Calculated properties

compound, case, functional, remark, Fermi level above the 4H-SiC VBM at which charge states -1 and -2 have equal formation energy [eV]
substitutional C on the Si site near the SiO2/4H-SiC(11-20) interface, "z = 2.1 Å into a-SiO2 (z = 0 at interface 2), bonding neighbors: 4 O", HISS, one site in one model; includes a wider rearrangement of the stack; its rebonding leaves an atom further out short of a bond; involves a charge that breaks a bond of the interface's own; not converged with the cell's size; its depth differs with its charge; the same calculation in HSE06 missed its lab check, 2.73